Simulation summary

[r²SCAN] β-digallium triselenide: Fröhlich effective mass for holes = 0.72 m0, electron effective mass in the Fröhlich model = 0.18 m0
[r²SCAN+rVV10] ordered Mg0.5Zn0.5Te [Pmn21]: calculated VBM–CBM gap = 2.32 eV
[r²SCAN] K2ScSi4O10F [I4/m]: centre of the most intense infrared absorption band = 1037 cm^-1, intensity of the strongest IR band = 5458 km/mol, infrared intensity sum = 13412 km/mol, highest LO frequency of the IR-active modes = 1168 cm^-1
[HSE06+SOC] In2Te2S [C2/m], hole-type charge carriers: thermopower S with 1e+18 carriers/cm³ at 900 K = 638 μV/K, thermopower S with 1e+19 carriers/cm³ at 900 K = 440 μV/K, thermopower S with 1e+20 carriers/cm³ at 900 K = 249 μV/K, thermopower S with 1e+21 carriers/cm³ at 900 K = 96 μV/K
[r²SCAN+rVV10 and r²SCAN] InPSe2S2 [C2]: centre of the most intense infrared absorption band = 541 cm^-1, intensity of the strongest IR band = 423 km/mol, infrared intensity sum = 1754 km/mol, highest LO frequency of the IR-active modes = 563 cm^-1
[r²SCAN+rVV10] HfI3 (hafnium(III) iodide) [P63/mcm]: formation energy per atom = -1.00 eV atom⁻¹
[r²SCAN+rVV10] InSiTe3 [P-31m]: percent change in lattice parameter a per 1% change in volume = 0.15, percent change in lattice parameter c per 1% change in volume = 0.71
[r²SCAN] Sr6Ge5N2 [Pmmn]: N a-axis RMS displacement at 298 K = 0.108 angstrom, root mean square displacement (RMSD) of N along the crystallographic b axis at 298 K = 0.091 angstrom, 298 K rms displacement ⟨u_c²⟩^(1/2) of nitrogen atoms = 0.107 angstrom